Q: What does DFT-HSE06 give for Cu2MgGeTe4 (I-42m) (temperature: 600)?
A: The κL along c at 600 K (HSE06, phonon BTE) is 2.16 W/m·K.

Q: What does DFT-HSE06 give for SrSm₂O₄ (Fd-3m) (temperature: 600)?
A: The κL along c at 600 K (HSE06, phonon BTE) is 5.59 W/m·K.

Task: estimate the DFT-HSE06 result for scheelite ZrGeO₄ (temperature: 600).
Answer: κL along c at 600 K (HSE06, phonon BTE) 4.92 W/m·K